First-principles data

## rutile MnF2 (P42/mnm)
r2SCAN+U results
remark: without scattering by spins
maximum directional κL at 300 K from the r2SCAN+U phonon Boltzmann transport equation: 9.17 W m⁻¹ K⁻¹
average κL at 300 K without isotope scattering (r2SCAN+U, phonon BTE): 7.27 W m⁻¹ K⁻¹
BTE-calculated LTC along the a axis at 300 K using r2SCAN+U: 6.32 W m⁻¹ K⁻¹
κ_lat,b (300 K, BTE, r²SCAN+U): 6.32 W m⁻¹ K⁻¹
r²SCAN+U Boltzmann transport lattice thermal conductivity κ_lat along [001] at 300 K: 9.17 W m⁻¹ K⁻¹
expt.: thermal conductivity 7.7 W/(m K) (single crystal, along a, 300 K)

## Ac2CoAlO6 (Fm-3m), temperature: 300
r2SCAN+U results
maximum directional κL at 300 K from the r2SCAN+U phonon Boltzmann transport equation: 10.45 W m⁻¹ K⁻¹
lowest directional κL at 300 K (r2SCAN+U, phonon BTE): 10.45 W m⁻¹ K⁻¹
lattice thermal conductivity anisotropy κ_max/κ_min at 300 K (r2SCAN+U, BTE): 1.00
average κL at 300 K without isotope scattering (r2SCAN+U, phonon BTE): 10.46 W m⁻¹ K⁻¹
mean fractional phonon linewidth ⟨Γ/ω⟩ at T = 300 K from r²SCAN+U: 1.8 %
off-diagonal share of the phonon thermal conductivity at 300 K in an r2SCAN+U BTE calculation: 4 %